Calculated properties

Q: What does r²SCAN give for Rh2PtGa (space group P4/mmm)?
A: The total DOS at the Fermi energy calculated with SOC is 0.71 per eV per atom.

Q: What does r²SCAN give for Nb3Fe8Ir (space group R3m)?
A: The total DOS at the Fermi energy calculated with SOC is 0.96 per eV per atom and the E_coh (SOC) is 5.27 eV atom⁻¹.

Task: estimate the r²SCAN result for Zr2FeAu (space group P4/mmm).
Answer: total DOS at the Fermi energy calculated with SOC 0.71 per eV per atom

Q: What does r²SCAN give for ThFe2Ge2 (space group I4/mmm)?
A: The total DOS at the Fermi energy calculated with SOC is 0.36 per eV per atom.